Simulation summary

r2SCAN+rVV10 predicts that HfSiO4(110) (I41/amd) grown on TiC(100) (Fm-3m) (remark: this method missed its lab check) has an electronic permittivity of the film along the normal of 3.67.

r2SCAN+rVV10 with HSE06 band edges predicts that Dy2O3(110) (Ia-3) on Cs2PbCl6(110) (Fm-3m) (remark: 4f levels left out) has a valence offset (film less substrate) of 1.43 eV and a conduction offset (film less substrate) of 4.50 eV.